Computed values

When orthorhombic MgSnCd2O4 (Imm2, no. 44) is calculated with RPA@r2SCAN, the ΔE_f is -1.41 eV atom⁻¹.
When tetragonal Mo3V2Ta (I4/mmm, no. 139) is calculated with DFT (r2SCAN), the ΔE_f is -0.12 eV atom⁻¹.
We ran SevenNet-l3i5+D3(BJ) (machine-learned potential) on orthorhombic GaAsO4 (C222_1, no. 20) and found that its ΔE_f is -1.48 eV atom⁻¹. In the lab, GaAsO4 (P3121) shows a formation enthalpy of -240.6 kcal/mol, or -1.739 eV/atom (298 K).
When Ba2SBr2 (R-3m) is calculated with r2SCAN+rVV10, the ΔE_f is -2.54 eV atom⁻¹.
We ran MACE-MPA-0 (machine-learned potential) on monoclinic Nb2ScO6 (P2_1/c, no. 14) and found that its ΔE_f is -2.97 eV atom⁻¹.
We ran DFT (LDA) on trigonal Mg5Hg3S7Se (P3m1, no. 156) (remark: doubtful: it includes the strain energy of another functional's geometry) and found that its ΔE_f is -1.01 eV atom⁻¹.
We ran hybrid DFT (HSE06) on monoclinic K2SiS3 (C2/m, no. 12) and found that its ΔE_f is -1.22 eV atom⁻¹.
When trigonal TiZr2S6 (P-31m, no. 162) (P-31m-ordered, unlike-pair fraction 33%) is calculated with r2SCAN+rVV10, the ΔE_f is -1.75 eV atom⁻¹.
When rhombohedral Zn4CdMg2O7 (R3m, no. 160) is calculated with DFT (r2SCAN), the ΔE_f is -1.92 eV atom⁻¹.
We ran DFT (r2SCAN) on cubic HfPo (F-43m, no. 216) and found that its ΔE_f is 0.62 eV atom⁻¹.
We ran DFT (r2SCAN) on tetragonal HoNaRbKF6 (P4/nmm, no. 129) (remark: doubtful: it includes the strain energy of another functional's geometry) and found that its ΔE_f is -3.54 eV atom⁻¹.
We ran rev-vdW-DF2 on tetragonal Sn2Ag6Sr (P4/mmm, no. 123) (remark: doubtful: it includes the strain energy of another functional's geometry) and found that its ΔE_f is -0.17 eV atom⁻¹.
When tetragonal AlCdPd2Sr (I-4m2, no. 119) is calculated with hybrid DFT (HSE06), the ΔE_f is -0.64 eV atom⁻¹.
We ran PBE+U on rhombohedral V3CaO6 (R3m, no. 160) and found that its ΔE_f is -2.29 eV atom⁻¹.
We ran rVV10 on orthorhombic In4AgCuAu2Te8 (Amm2, no. 38) (remark: doubtful: it includes the strain energy of another functional's geometry) and found that its ΔE_f is -0.18 eV atom⁻¹.
When trigonal Mo3TiS2Te6 (P3m1, no. 156) is calculated with rev-vdW-DF2, the ΔE_f is -0.45 eV atom⁻¹.
When Zr5In2Pb (I4/mmm) is calculated with vdW-DF-cx (remark: doubtful: it includes the strain energy of another functional's geometry), the ΔE_f is -0.28 eV atom⁻¹.
We ran DFT (LDA) on trigonal Sn2ZrTe6 (P-3m1, no. 164) (remark: doubtful: it includes the strain energy of another functional's geometry) and found that its ΔE_f is -0.32 eV atom⁻¹.
We ran DFT (r2SCAN) on trigonal Sn2CuNi8Pt (P3m1, no. 156) and found that its ΔE_f is 0.00 eV atom⁻¹.
When trigonal PtCo6Ge4 (P3m1, no. 156) is calculated with vdW-DF2 (remark: doubtful: it includes the strain energy of another functional's geometry), the ΔE_f is 0.30 eV atom⁻¹.
When tetragonal Zr3Bi4O12 (I4/mmm, no. 139) is calculated with r2SCAN+D3(BJ), the ΔE_f is -2.34 eV atom⁻¹.
We ran PET-MAD-S 1.6 (machine-learned potential) on triclinic Ga2InAlPSb3 (P1, no. 1) (P1-ordered, unlike-pair fraction 83%) and found that its ΔE_f is -0.25 eV atom⁻¹.
When Tl2Cu2STe (Amm2) is calculated with hybrid DFT (HSE06), the ΔE_f is -0.25 eV atom⁻¹.
When monoclinic Pt3Ir4Fe2 (C2/m, no. 12) is calculated with PET-OMat-S (machine-learned potential) (remark: not the ground state), the ΔE_f is -0.03 eV atom⁻¹.